Within harmonic transition-state theory on rev-vdW-DF2, the reaction Al(N(CH3)2)(Me-amd)* → Al(N(CH3)2)* + Me-amd* on Al/Cu-terminated θ-CuAl2(101) (Me-amd: N,N'-dimethylacetamidinate) (remark: this method missed its lab check on barriers; the saddle has no imaginary mode on a rigid slab) is found to have a log10(k$_1$/s⁻¹), forward step, T = 200 °C of 0.5, a log10(k$_1$/s⁻¹), forward step, T = 300 °C of 2.3, a log10(k$_1$/s⁻¹), forward step, T = 400 °C of 3.5 and a 300 °C reverse rate constant per site at unit coverages, log10(k/s⁻¹) of 7.1.
the reaction RhCl(CO)2* → RhCl(CO)* + CO* on Al/Rh-terminated RhAl(110) precovered with 5.9 Cl per nm² (1.01 nm² cell) was studied in harmonic transition-state theory on r2SCAN+rVV10//rev-vdW-DF2 (remark: the same calculation in rev-vdW-DF2 missed its lab check on clean surfaces' barriers; an adsorbed state may be short-lived; may be too fast, as any rise to the separated fragments isn't counted), where its log10(k$_1$/s⁻¹), forward step, T = 200 °C equals 5.1, its log10(k$_1$/s⁻¹), forward step, T = 300 °C equals 6.3 and its log10(k$_1$/s⁻¹), forward step, T = 400 °C equals 7.2.
the reaction AlH2(N(CH3)3)* → AlH(N(CH3)3)* + H* on Al-terminated D023-ZrAl3(110) was studied in harmonic transition-state theory on rev-vdW-DF2 (remark: this method missed its lab check on barriers), where its log10(k$_1$/s⁻¹), forward step, T = 200 °C equals 10.0, its log10(k$_1$/s⁻¹), forward step, T = 300 °C equals 10.6, its log10(k$_1$/s⁻¹), forward step, T = 400 °C equals 11.1 and its 300 °C reverse rate constant per site at unit coverages, log10(k/s⁻¹) equals 11.5.
the reaction Ti(CH3)Cl3* → Ti(CH3)Cl2* + Cl* on Al-terminated γ-TiAl(110) precovered with 8.8 H per nm² (surface cell area 1.37 nm²) was studied in harmonic transition-state theory on r2SCAN+rVV10//rev-vdW-DF2 (remark: the same calculation in rev-vdW-DF2 missed its lab check on clean surfaces' barriers; the energy of spin polarization is rev-vdW-DF2's; the slab's lower magnetic state isn't used; may be too fast, as any rise to the separated fragments isn't counted), where its log10(k$_1$/s⁻¹), forward step, T = 200 °C equals 6.1, its log10(k$_1$/s⁻¹), forward step, T = 300 °C equals 7.3, its log10(k$_1$/s⁻¹), forward step, T = 400 °C equals 8.2 and its log₁₀ of the reaction probability per gas-surface collision at 300 °C, without blocking by the layer equals 0.0.
the reaction cyclo[CH(SiCl2)CHCHCHCH]* → cyclo[CH(SiCl)CHCHCHCH]* + Cl* on Si-terminated HfSi(210) (axes b < c < a) was studied in harmonic transition-state theory on rev-vdW-DF2 (remark: this method missed its lab check on barriers), where its log10(k$_1$/s⁻¹), forward step, T = 200 °C equals 12.3, its log10(k$_1$/s⁻¹), forward step, T = 300 °C equals 12.4, its log10(k$_1$/s⁻¹), forward step, T = 400 °C equals 12.4 and its 300 °C reverse rate constant per site at unit coverages, log10(k/s⁻¹) equals 8.6.
the elementary step TaF$_5$(ads) + Al(ads) → TaF$_4$(ads) + AlF(ads) on Al-terminated Al$_3$Ta(110) at a precoverage of 17.2 Al nm⁻² (surface cell area 1.4 nm²) was studied in harmonic transition-state theory on RPBE//rev-vdW-DF2 (remark: the barrier may be too low, as DFT didn't follow the whole path; a lower minimum lies just before the saddle; DFT didn't follow the whole path; may be too fast, as any rise to the separated fragments isn't counted), where its log₁₀(k$_1$/s⁻¹), forward step, per site with θ = 1 for each adsorbed reactant, T = 200 °C equals 6.9, its log₁₀(k$_1$/s⁻¹), forward step, per site with θ = 1 for each adsorbed reactant, T = 300 °C equals 7.8 and its log₁₀(k$_1$/s⁻¹), forward step, per site with θ = 1 for each adsorbed reactant, T = 400 °C equals 8.4.
Within harmonic transition-state theory on optB88-vdW//rev-vdW-DF2, CHCHCCC(ads) → C$_2$H$_2$(ads) + CCC(ads) on mixed-terminated (Co/Si) CoSi$_2$(110) (remark: the same calculation in rev-vdW-DF2 missed its lab check on barriers; a much lower path may exist) is found to have a log10(k$_1$/s⁻¹), forward step, T = 200 °C of -8.1, a log10(k$_1$/s⁻¹), forward step, T = 300 °C of -4.4, a log10(k$_1$/s⁻¹), forward step, T = 400 °C of -1.7 and a 300 °C reverse rate constant per site at unit coverages, log10(k/s⁻¹) of 4.6.
Within harmonic transition-state theory on r2SCAN+rVV10//rev-vdW-DF2, the elementary step *SiCl$_3$CH$_3$ → *SiCl$_2$CH$_3$ + *Cl on the Ni/Si-terminated (010) facet of NiSi in the cell setting with b < a < c (remark: the same calculation in rev-vdW-DF2 missed its lab check on barriers) is found to have a log10(k$_1$/s⁻¹), forward step, T = 200 °C of 3.8, a log10(k$_1$/s⁻¹), forward step, T = 300 °C of 5.3, a log10(k$_1$/s⁻¹), forward step, T = 400 °C of 6.3, a 300 °C reverse rate constant per site at unit coverages, log10(k/s⁻¹) of -5.9 and a log10 of the reaction probability per incident gas molecule at 300 °C of -6.8.
Within harmonic transition-state theory on rev-vdW-DF2, the decomposition of surface-bound HCN to surface-bound CN and hydrogen adatom on Ir(100) (remark: this method missed its lab check on barriers) is found to have a log10(k$_1$/s⁻¹), forward step, T = 200 °C of 6.8, a log10(k$_1$/s⁻¹), forward step, T = 300 °C of 7.9, a log10(k$_1$/s⁻¹), forward step, T = 400 °C of 8.7, a 300 °C reverse rate constant per site at unit coverages, log10(k/s⁻¹) of 6.6 and a log10 of the reaction probability per incident gas molecule at 300 °C of 0.0.
Within harmonic transition-state theory on optB88-vdW//rev-vdW-DF2, the step Mo(acac)3* → Mo(CH$_3$C(O)CC(CH$_3$)O)(acac)2* + H* on an Mo(110) slab carrying 9.1 preadsorbed H per nm² (1.75 nm² cell, acac: acetylacetonate) (remark: the same calculation in rev-vdW-DF2 missed its lab check on clean surfaces' barriers; may be too fast, as any rise to the separated fragments isn't counted) is found to have a log10(k$_1$/s⁻¹), forward step, T = 200 °C of 7.0, a log10(k$_1$/s⁻¹), forward step, T = 300 °C of 8.1, a log10(k$_1$/s⁻¹), forward step, T = 400 °C of 8.9 and a log₁₀ of the reaction probability per gas-surface collision at 300 °C, without blocking by the layer of 0.0.
the reaction Ni(CH2CHCH2)(Cp)* → Ni(Cp)* + CH2CHCH2* on Al/Ni-terminated NiAl(110) precovered with 22.4 Ni per nm² (surface cell area 0.94 nm²) was studied in harmonic transition-state theory on RPBE//rev-vdW-DF2 (remark: the surface itself rearranges; may include the slab's own magnetism; the program warned about an electronic state; an adsorbate's ring lies on the surface, and has nearly left its metal; an adsorbed state may be short-lived; the layer rearranges into a higher form than its reference, and a lower one may exist; only an estimate, as no saddle converged; may be too fast, as any rise to the separated fragments isn't counted), where its log10(k$_1$/s⁻¹), forward step, T = 200 °C equals 8.7, its log10(k$_1$/s⁻¹), forward step, T = 300 °C equals 9.4 and its log10(k$_1$/s⁻¹), forward step, T = 400 °C equals 10.0.
the reaction Rh(acac)(cod)* + O* → Rh(acac)* + cyclo[CH(O)CH2CH2CHCHCH2CH2CH]* on Rh(211) (acac: acetylacetonate, cod: 1,5-cyclooctadiene) was studied in harmonic transition-state theory on optB88-vdW//rev-vdW-DF2 (remark: the same calculation in rev-vdW-DF2 missed its lab check on barriers; the barrier may be far too high, as the path may not begin at the reactant's lowest pose; only an estimate, as no saddle converged), where its log₁₀(k$_1$/s⁻¹), forward step, per site with θ = 1 for each adsorbed reactant, T = 200 °C equals -6.9, its log₁₀(k$_1$/s⁻¹), forward step, per site with θ = 1 for each adsorbed reactant, T = 300 °C equals -3.4, its log₁₀(k$_1$/s⁻¹), forward step, per site with θ = 1 for each adsorbed reactant, T = 400 °C equals -0.9 and its 300 °C reverse rate constant per site at unit coverages, log10(k/s⁻¹) equals -1.2.
the reaction RuCp2* → Ru(cyclo[CCHCHCHCH])(Cp)* + H* on Ru(10-15) precovered with 8.9 CO per nm² (surface cell area 1.69 nm²) was studied in harmonic transition-state theory on rev-vdW-DF2 (remark: this method missed its lab check on clean surfaces' barriers; an adsorbate's ring lies on the surface, and has nearly left its metal; may be too fast, as any rise to the separated fragments isn't counted), where its log10(k$_1$/s⁻¹), forward step, T = 200 °C equals 2.9, its log10(k$_1$/s⁻¹), forward step, T = 300 °C equals 4.7 and its log10(k$_1$/s⁻¹), forward step, T = 400 °C equals 6.0.
dissociation of adsorbed SiHOC(CH$_3$)(CHC(CH$_3$)(O)) into acac* and SiH* on Pt(111) (acac: acetylacetonate) was studied in harmonic transition-state theory on r2SCAN+rVV10//rev-vdW-DF2 (remark: the same calculation in rev-vdW-DF2 missed its lab check on barriers), where its log10(k$_1$/s⁻¹), forward step, T = 200 °C equals 2.8, its log10(k$_1$/s⁻¹), forward step, T = 300 °C equals 4.7, its log10(k$_1$/s⁻¹), forward step, T = 400 °C equals 6.1 and its 300 °C reverse rate constant per site at unit coverages, log10(k/s⁻¹) equals 10.0.
Within harmonic transition-state theory on r2SCAN+rVV10//rev-vdW-DF2, bond scission in Ta(HI)NI$_3$* to give TaNI$_3$* and HI* on the N-terminated ε-TaN(10$\bar{1}$1) slab (remark: the same calculation in rev-vdW-DF2 missed its lab check on barriers; only an estimate, as no saddle converged) is found to have a log10(k$_1$/s⁻¹), forward step, T = 200 °C of 6.0, a log10(k$_1$/s⁻¹), forward step, T = 300 °C of 7.2, a log10(k$_1$/s⁻¹), forward step, T = 400 °C of 8.1 and a 300 °C reverse rate constant per site at unit coverages, log10(k/s⁻¹) of -2.3.
the reaction CH3C(C)C(C)CH3* → 2 CH3CC* on Ru/Si-terminated CsCl-type RuSi(110) precovered with 14.4 Si per nm² (surface cell area 0.97 nm²) was studied in harmonic transition-state theory on RPBE//rev-vdW-DF2 (remark: the surface itself rearranges; the layer rearranges into a higher form than its reference, and a lower one may exist; the barrier may be too low, as DFT didn't follow the whole path), where its log10(k$_1$/s⁻¹), forward step, T = 200 °C equals -16.3, its log10(k$_1$/s⁻¹), forward step, T = 300 °C equals -10.5 and its log10(k$_1$/s⁻¹), forward step, T = 400 °C equals -6.4.